DFT results

According to r2SCAN+U, USr₆O₈ (Fm3̄m, #225) has a Pugh's ductility index (B/G) of 1.67, a compressional wave velocity of 5.31 km/s, a shear wave velocity of 3.07 km/s, an average acoustic velocity of 3.40 km/s, a Debye temperature of 386 K and a glass limit of κ_lat of 0.92 W/mK. According to r2SCAN+U, NpUCl₆ (R3̄, #148) has a ΔEf of -2.3 eV atom⁻¹. At the r2SCAN+rVV10 shifted to the HSE06 gap level, FrCaBiCl6 (P312) shows a zero-frequency electronic refractive index of 1.73, a high-frequency dielectric constant of 3.01, a n(589 nm) of 1.78, a Δn(λ → ∞) of 0.008, a birefringence at a wavelength of 589 nm of 0.010 and an Abbe number of 25. According to r2SCAN, TaTiSi₂P₂ (P4mm, #99) has a shear modulus of 89.7 GPa, a modulus of elasticity of 227 GPa, a Poisson ratio of 0.27, a ρ of 6.45 g cm⁻³, an incompressibility K of 163 GPa and an elastic anisotropy index Aᵁ of 1.7. According to r2SCAN, PbPdNa (Fmmm, #69) has a L* value of 80, an a* (CIELAB colour) of 2, a b* of 5 and a CIELAB chroma C* of 5. At the r2SCAN level, VNb₃S₆ (P6₃22, #182) shows an average net Bader charge per Nb atom of 1.54 e, an average net Bader charge per V atom of 1.45 e and an average net Bader charge per S atom of -1.01 e. At the r2SCAN level, InV₄Nb (F4̄3m, #216) shows a magnetic moment per atom of 0.0 μ_B/atom. At the r2SCAN level, RhNi₂Mn₃P₃ (Amm2, #38) shows an intraband plasma frequency of 1.58 eV, an rms electron group velocity at EF of 1.89 ×10⁵ m/s, a λ × ρ0 of 40.9 ×10⁻¹⁶ Ω m², a smallest principal plasma frequency of 1.43 eV, a maximum plasma frequency of 1.73 eV and a resistivity–mean free path product along the best axis of 35.4 ×10⁻¹⁶ Ω m².